DFT results

With EAM (force field), we obtain for tetragonal WPt5Cu4 (P4/mmm, no. 123) a V/N of 13.6 Å³/atom.
With LDA, we obtain for a neutral Te interstitial in triclinic In2HgTe2 (P-1, no. 2) (30-atom supercell, referenced to the pure elements) (remark: doubtful: it includes the strain energy of another functional's geometry) a defect formation energy of -0.05 eV.
Calculations on a (10-10)-oriented hexagonal Ca3Pt2In3 surface (P-62m, no. 189) (19.1 Å thick) with HSE06 yield a WF of 2.88 eV.
With HSEsol, we obtain for a (100)-oriented orthorhombic MnFe3Co2 surface (Cmmm, no. 65) (7.9 Å thick) (remark: doubtful: it includes the strain energy of another functional's geometry) a surface energy γ of 2.20 J m⁻².
With PBEsol, we obtain for La replacing Ca in tetragonal Ca2Pt7GaSi3 (I-4m2, no. 119) (1 of 4 replaced) a density of states N(E) averaged over approximately EF ± 0.4 eV of 0.338 states/eV per atom.
With r2SCAN, we obtain for a (110)-oriented tetragonal HfMoO4 surface (I41/amd, no. 141) (3.5 Å thick) an electron affinity (EA) of 2.78 eV.
With r2SCAN, we obtain for a neutral Cl vacancy defect in hexagonal AmCl3 (P63/m, no. 176) (supercell of 24 atoms) a net μ_spin per cell of 37 μ_B and a largest atomic spin magnetic moment of 6.206 μ_B.
With HSE06, we obtain for a (001)-oriented orthorhombic MoRu6Al5 surface (Immm, no. 71) (6.3 Å thick) (remark: doubtful: it includes the strain energy of another functional's geometry) a surface energy γ of 2.49 J m⁻².
With PBEsol, we obtain for a neutral Ge vacancy defect in orthorhombic VWGeSi3 (Amm2, no. 38) (supercell of 36 atoms) a density of states N(E) averaged over approximately EF ± 0.4 eV of 0.438 states/eV per atom.
Calculations on a (001) slab of SrIrIn2 (~8 Å thick, outermost In replaced by Ga) with rMS-RPBEl yield a computed bandgap of 0.00 eV.
With PBEsol, we obtain for the (101) surface of U2O2Te (I4/mmm) (7.4 Å film) (remark: doubtful) a WF of 2.45 eV.
Calculations on a (110)-oriented cubic CoFe surface (Pm-3m, no. 221) (9.9 Å thick) with HSE12s yield a computed bandgap of 0.00 eV. Experimentally, bulk CoFe (phase not stated) has a band gap of 0 eV (metallic, no gap).